the reaction Al(CH3)(Cp)* → Al(Cp)* + CH3* on Al-terminated D023-ZrAl3(110) by rev-vdW-DF2 => stretched Al-C bond length in the TS geometry (bond breaking) 2.44 angstrom, magnitude of the TS imaginary frequency with the slab atoms held fixed 64 cm⁻¹, Bader charge on the adsorbate in the transition state (net) -0.78 e, ΔE_ZPE‡ for the forward reaction -0.02 eV